Calculated properties

r2SCAN+rVV10 gives the (10$\bar{1}$3) face of Al$_{3}$Mg$_{6}$Bi$_{2}$SbTe$_{6}$ (P31m, no. 157) (remark: may be polar) a surface energy per unit area of 0.7 J m⁻².